Calculated properties

1. clean Cu(111) surface, reaction Al(iBu)3 → Al(iBu)2* + iBu* (Al(iBu)3 = triisobutylaluminium), lateral cell area 1.48 nm², under 10 Pa of gas: transition-state theory on rev-vdW-DF2//r2SCAN+rVV10 (remark: this method missed its lab check on sticking probabilities; the product can fall back, so it assumes a further step that takes 1 s) log10(r$_{net}$ / s⁻¹) per site at 150 °C, competing reactions neglected 0.5, log10(r$_{net}$ / s⁻¹) per site at 250 °C, competing reactions neglected -0.6, log10(r$_{net}$ / s⁻¹) per site at 350 °C, competing reactions neglected -2.7, log10(r$_{net}$ / s⁻¹) per site at 450 °C, competing reactions neglected -4.2
2. surface-chlorinated ($\bar{1}$11)-oriented monoclinic HfO$_{2}$ carrying 2.3 terminally bound and 6.9 bridge-bonded Cl per nm², reaction Cl* + RuO4 → RuO4Cl* (bound by one of its O in the place of that Cl), lateral cell area 1.31 nm², under 10 Pa of gas: transition-state theory on HSE06-D3(BJ)//r2SCAN+rVV10 (remark: r2SCAN+rVV10 missed its lab check on sticking probabilities; includes the strain of a crowded layer; the product can fall back, so it assumes a further step that takes 1 s) log10(r$_{net}$ / s⁻¹) per site at 150 °C, competing reactions neglected -20.7, log10(r$_{net}$ / s⁻¹) per site at 250 °C, competing reactions neglected -19.1, log10(r$_{net}$ / s⁻¹) per site at 350 °C, competing reactions neglected -18.0, log10(r$_{net}$ / s⁻¹) per site at 450 °C, competing reactions neglected -17.1
3. amorphous SiO2 with 4.1 OH per nm², reaction O-[C4H12NSi]* + Mo(NMe2)4 → O-Mo(NMe2)3* + [C4H12NSi]NMe2 (Mo(NMe2)4 = tetrakis(dimethylamido)molybdenum) at a full inhibitor layer of bis(dimethylamino)dimethylsilane (bound by SiMe2(NMe2)2 + H* → SiC4H12N* + C2H7N; 2.1 per nm²), less one molecule per cell,, 1.45 nm² cell, gas at 10 Pa: transition-state theory on optB88-vdW//r2SCAN+rVV10 (remark: not checked against measurements; an unconfirmed saddle; one patch of a glass that a learned potential made; the reference layer relaxed to a lower form; the slab has a lower form; with estimated vibrations) log10(r$_{net}$ / s⁻¹) per site at 150 °C, competing reactions neglected -17.0, log10(r$_{net}$ / s⁻¹) per site at 250 °C, competing reactions neglected -14.5, log10(r$_{net}$ / s⁻¹) per site at 350 °C, competing reactions neglected -12.7
4. H-terminated Ru(0001) with one H atom in every fcc hollow, reaction Ru(dmbd)(CO)3 → Ru(dmbd)(CO)2* + CO* (Ru(dmbd)(CO)3 = tricarbonyl(2,3-dimethylbutadiene)ruthenium), lateral cell area 1.01 nm², under 10 Pa of gas: transition-state theory on r2SCAN+rVV10 (remark: this method missed its lab check on sticking probabilities; another reaction may be faster; the product can fall back, so it assumes a further step that takes 1 s; the saddle may be that of another motion; with estimated vibrations) log10(r$_{net}$ / s⁻¹) per site at 150 °C, competing reactions neglected -7.5, log10(r$_{net}$ / s⁻¹) per site at 250 °C, competing reactions neglected -8.3, log10(r$_{net}$ / s⁻¹) per site at 350 °C, competing reactions neglected -8.9, log10(r$_{net}$ / s⁻¹) per site at 450 °C, competing reactions neglected -9.2
5. clean W(110) surface, reaction WF6 → WF5* + F* at a full inhibitor layer of butanethiol (bound by BuSH → C4H9S* + ½ H2; 6.1 per nm²), less one molecule per cell,, lateral cell area 1.48 nm², under 10 Pa of gas: transition-state theory on r2SCAN+rVV10 (remark: not checked against measurements; a lower path may exist; from a constrained structure, not a true saddle; the inhibitors move aside, over an unknown barrier; the product can fall back, so it assumes a further step that takes 1 s; the reference layer relaxed to a lower form; the top may be a constrained point on the way into the layer; with estimated vibrations) log10(r$_{net}$ / s⁻¹) per site at 250 °C, competing reactions neglected 3.6, log10(r$_{net}$ / s⁻¹) per site at 400 °C, competing reactions neglected 4.0, log10(r$_{net}$ / s⁻¹) per site at 550 °C, competing reactions neglected 2.2
6. Si(100)-(2×1), with one H on each dimer atom, carrying the product of RuO4 → RuO3* + O* (with further changes of bonds, opening one of the surface's Si-Si bonds, with one of its O inserted into a bond of the surface), reaction RuO(μ-O)2* + H2 → RuH(OH)(μ-O)2*, 1.18 nm² cell, gas at 10 Pa: transition-state theory on HSE06-D3(BJ)//r2SCAN+rVV10 (remark: not checked against measurements; its electronic state is in doubt; other bonds change too; the precursor's own reaction is doubtful; the product can fall back, so it assumes a further step that takes 1 s; the reference surface relaxed to a lower form; the surface rearranged as it relaxed) log10(r$_{net}$ / s⁻¹) per site at 150 °C, competing reactions neglected -0.6, log10(r$_{net}$ / s⁻¹) per site at 250 °C, competing reactions neglected 2.0, log10(r$_{net}$ / s⁻¹) per site at 350 °C, competing reactions neglected 1.8, log10(r$_{net}$ / s⁻¹) per site at 450 °C, competing reactions neglected 0.2
7. bare Rh(111), reaction C4H9S* → C4H9* + S* at a full inhibitor layer of butanethiol (bound by BuSH → C4H9S* + ½ H2; 7.0 per nm²), 0.99 nm² cell: transition-state theory on rev-vdW-DF2//r2SCAN+rVV10 (remark: r2SCAN+rVV10 missed its lab check on layers' densities and losses; a lower path may exist; its electronic state is in doubt; r2SCAN+rVV10's magnetism here may be an artefact; the loss may only thin the layer; the product can fall back, so it assumes a further step that takes 1 s; the products may lie far above their lowest places; with estimated vibrations) log10(r$_{net}$ / s⁻¹) per site at 150 °C, competing reactions neglected -15.3, log10(r$_{net}$ / s⁻¹) per site at 250 °C, competing reactions neglected -12.5, log10(r$_{net}$ / s⁻¹) per site at 350 °C, competing reactions neglected -10.6, log10(r$_{net}$ / s⁻¹) per site at 450 °C, competing reactions neglected -9.2
8. clean TiN(100), reaction Mo(cht)(CO)3 → C10H7MoO3* + H* (by C-H scission, on the surface's metal atoms; Mo(cht)(CO)3 = tricarbonyl(cycloheptatriene)molybdenum) at a full inhibitor layer of ethanol (bound by EtOH → C2H5O* + ½ H2; 6.7 per nm²), lateral cell area 1.78 nm², under 10 Pa of gas: transition-state theory on optB88-vdW//r2SCAN+rVV10 (remark: not checked against measurements; from a constrained structure, not a true saddle; its electronic state is in doubt; other bonds change too; the final products' energy is unknown; with estimated vibrations) log10(r$_{net}$ / s⁻¹) per site at 150 °C, competing reactions neglected -35.6, log10(r$_{net}$ / s⁻¹) per site at 250 °C, competing reactions neglected -29.4, log10(r$_{net}$ / s⁻¹) per site at 350 °C, competing reactions neglected -25.2